Computed values

## an O vacancy with added NH near the interface of amorphous HfO2 on amorphous In2O3, 0.6 Å into the amorphous In2O3 from interface 1
HISS results
remark: one site in one model; a metastable level in HSE06; the glass itself may hold the carrier; the passivant doesn't stay bonded at the defect; the defect moves or rebonds away from this site; includes a wider rearrangement of the stack; the same calculation in HSE06 missed its lab check
(+5/+4) charge transition level above the a-In<sub>2</sub>O<sub>3</sub> VBM: 2.05 eV